{"compound": "Al7As8In", "space_group": "Pmm2, No. 25", "system": "neutral As-on-Al antisite (site 3 of 5), 32-atom simulation cell", "method": "DFT-HSE06", "calculated energy of the lowest unoccupied state relative to the highest occupied state [eV]": 0.327}